Computed values

With DFT (PBEsol), we obtain for diffusion of fluorine along the Σ3 (111)[11̄0] symmetrical tilt grain boundary in body-centered cubic molybdenum (remark: the same calculation in r2SCAN missed its lab check) an activation enthalpy of diffusion in the [11̄0] direction, including any defect formation enthalpy of 0.88 eV, an activation enthalpy of diffusion in the [112̄] direction, including any defect formation enthalpy of 0.88 eV, an activation energy difference relative to bulk diffusion, along the easiest direction of 0.23 eV and a lowest grain-boundary diffusion activation energy relative to bulk, including the segregation energy of -2.03 eV. Calculations on a surface As atom (bonded to 3 Ga, and to Zn of the adsorbate; 0.2 Å below the adsorbate-free surface's top heavy atom) beside reacted ZnEt2 (split into C2H5Zn (on As) and C2H5 (on Ga)) on bare, unpassivated (110) GaAs (at a coverage of 0.74/nm²) with HSE06 ΔSCF on r2SCAN+rVV10 geometries (remark: its lab check passed, but had no case like this; other products may be lower) yield a XPS chemical shift of As 3d5/2 from the substrate component of 0.08 eV. Calculations on gaseous c-C5HF7 (name: 1,3,3,4,4,5,5-heptafluorocyclopentene) with r2SCAN-D4//ωB97X-D3(BJ) (remark: this method's mean absolute error is over its lab check's limit) yield an ionization energy without geometry relaxation of 11.23 eV and an adiabatic electron affinity (AEA) of 0.76 eV. Calculations on Ta3B4 (Immm) (r2SCAN structure, axes a < b < c) with DFT (PBEsol) yield a G/A (ballistic) across (001) of 0.623 ×10¹⁵ S/m², a G/A (ballistic) across (100) of 0.814 ×10¹⁵ S/m², a G/A (ballistic) across (010) of 0.728 ×10¹⁵ S/m², a G/A (ballistic) across (110) of 0.732 ×10¹⁵ S/m², a G/A (ballistic) across (101) of 0.807 ×10¹⁵ S/m² and a G/A (ballistic) across (011) of 0.723 ×10¹⁵ S/m².